Cd2 S1 Se2 Zn1 (space group Cmc2_1), neutral vacancy on the zinc sublattice (V_Zn), Zn-rich by r2SCAN+rVV10 => ΔEf 4.0 eV
Cu1 N2 Ti4 (space group R-3m) by DFT-r2SCAN => theoretical density 5.43 g/cm³, energy relative to competing phases 70 meV/atom, cohesion energy 5.78 eV/atom, total density of states (TDOS) at EF 0.58 per eV per atom
Ga1 Ge2 La1 O7 (space group P2_1/c) by DFT-r2SCAN => shear modulus of elasticity 58 GPa, E 153 GPa
Os1 S1 Sb1 (space group P2_1/c) by DFT-r2SCAN => cell volume per atom 19 A^3/atom